First-principles data

We ran r²SCAN+SOC on La3LuN2Se2F2 (Cm) and found that its volume is 21.3 Å^3/atom. When Sc3In2N5 (C2/m) is calculated with r²SCAN-L, the volume is 11.9 Å^3/atom.